{"formula": "Ca₂Ir₂In", "sg": "C2/c", "xc": "r2SCAN meta-GGA", "states at the Fermi level per eV per atom of its element (Ca 3d)": 0.18, "states at the Fermi level per eV per atom of its element (Ir 5d)": 0.79, "states at the Fermi level per eV per atom of its element (In 5s)": 0.046, "states at the Fermi level per eV per atom of its element (In 5p)": 0.50}